Calculated properties

tetragonal ScH2F (space group No. 123)
functional: SCAN
conduction-band effective mass: 0.92 m_e

tetragonal KNa2LiO2 (space group No. 107)
functional: PBEsol+D4
conduction-band effective mass: 0.38 m_e

orthorhombic Pb2HfTiO6 (space group No. 44)
functional: PBE
remark: doubtful
conduction-band effective mass: 0.96 m_e

cubic Ba2AgSb (space group No. 225)
functional: r²SCAN
conduction-band effective mass: 0.18 m_e

Sb4S3Te3, nanosheet, +1% biaxial strain in its plane
functional: PBE
conduction-band effective mass: 0.15 m_e

CuInP2Se6, sheet, +1% uniaxial strain along a shortest lattice vector
functional: PBEsol
conduction-band effective mass: 0.16 m_e

hexagonal boron nitride
functional: rVV10
conduction-band effective mass: 0.55 m_e

Pb2SSe (space group C2/m)
functional: r²SCAN
remark: doubtful
conduction-band effective mass: 0.16 m_e